- BaPdP(11-20) surface (P-6m2, no. 187), 6.2 Å thick layer: PBEsol surface energy γ 0.9 J/m²
- Ta7Nb7V7C12P2 (P1), close pair: PET-OMat-S (machine-learned potential) pair binding energy (negative = bound) -0.787 eV